Simulation summary

am-InGaZnO₄, O atom (bonded to 1 In, 1 Ga and 2 Zn; 2.91 Å from the defect) at an O vacancy holding one H (charge -1; as H on metal; the missing O was bonded to 1 In and 3 Zn; nearest metals In at 1.4 Å, Zn at 2.2 Å, Zn at 2.4 Å, Zn at 3.0 Å and In at 3.2 Å) by HSE06 on r2SCAN geometries (remark: such values missed their lab check; a learned potential made the glass; metals trap two of the electrons, and in HSE06 such forms are almost never as stable as charge +1; includes a lasting rearrangement of the glass) → ¹⁷O quadrupole coupling constant (C_Q) 3.31 MHz